First-principles data

Ni(acac)2 adsorbed on Ni/Si-terminated NiSi(111) precovered with 2.6 N(CH3)2 per nm², 1.54 nm² cell, acac: acetylacetonate; rev-vdW-DF2 (remark: the layer rearranges into a higher form than its reference, and a lower one may exist; an adsorbed state may be short-lived); shortest bond from adsorbate O to surface Si 1.75 Å; shortest bond from adsorbate C to surface Si 2.08 Å; longest C-C bond length within the adsorbate 1.52 Å; longest Ni-O bond length within the adsorbate 2.02 Å; longest C-O bond length within the adsorbate 1.47 Å